Calculated properties

BeZn3Te4 (space group I-42m), biaxially strained by +2% in the (001) plane, cell otherwise fixed by DSH → theoretical band-gap energy 2.8 eV
In2Al3As4Sb (space group Cm) by GW (G₀W₀@HSE06) → theoretical band-gap energy 1.8 eV
silicon carbide (space group P3m1), under biaxial strain of +1.5% in the (11-20) plane by DFT-PBEsol → theoretical band-gap energy 1.5 eV; vs measured: unstrained SiC (2H, P63mc): band gap 3.2 eV
TaNb3P4O4 (space group Cm) by DFT-PBEsol → theoretical band-gap energy 0.0 eV
Be2Br3I (space group P1) by RS-DDH → theoretical band-gap energy 7.5 eV
Ra2LaSbO6 (space group R-3), +1.5% uniaxial strain along [11-20], other dimensions held by DFT-PBEsol → theoretical band-gap energy 3.7 eV
N4I3BrCl4 (space group P-1) by rVV10 → theoretical band-gap energy 1.0 eV
cesium hafnium bromide (space group R-3m) by DFT-r2SCAN → theoretical band-gap energy 3.7 eV